DFT results

1. cubic PtGeSe (P213): r²SCAN shifted to the HSE06 gap direct absorption at 589 nm 41 per μm, efficiency of an ideal solar cell 0.5 μm thick by direct absorption 19.5 %
2. cubic K4BiTa3O12 (Im-3m): r²SCAN shifted to the HSE06 gap direct absorption at 589 nm 0.00 per μm, efficiency of an ideal solar cell 0.5 μm thick by direct absorption 2.0 %